First-principles data

Crystal; Space group; System; Theory; Remark; Result
GeSc2Se4; -; two-dimensional structure, -1.5% biaxial strain in its plane; HSE06; doubtful; valence band maximum below the vacuum level 5.37 eV
2H-tungsten diselenide; -; -3.6% biaxial strain in the (0001) plane, other dimensions held; PET-OMat-S+D3(BJ) (machine-learned potential); -; lowest q = 0 optical phonon frequency ν_opt (minus sign if imaginary) 26.08 cm⁻¹
WPbO5; No. 6; -; PBE0; -; calculated smallest valence-to-conduction band gap at the same k-point 3.587 eV
Pt3B; No. 62; -; r2SCAN; -; near-Fermi-level density of states (DOS, window half-width ≈ 0.4 eV) 0.457 states/eV per atom
ordered Ga0.5Al0.5As; No. 156; -; r2SCAN; -; orientationally averaged effective hole mass (harmonic average) 0.227 m0
In3SrKP4; No. 215; -; PBEsol; without LO-TO splitting; top zone-centre optical mode 378 cm⁻¹
Cd2MgPAs; No. 156; +1.2% uniaxial strain along [11-20]; MACE-MPA-0 (machine-learned potential); -; "E_strain 0.228 meV atom⁻¹; axial stress under uniaxial loading (tensile positive) 0.299 GPa"
B1 sodium bromide; -; -2.4% biaxial strain in the (001) plane; LAK; -; "orientationally averaged effective hole mass (harmonic average) 1.006 m0; E_strain 7.196 meV atom⁻¹; avg. in-plane stress (+ = tension) -1.980 GPa"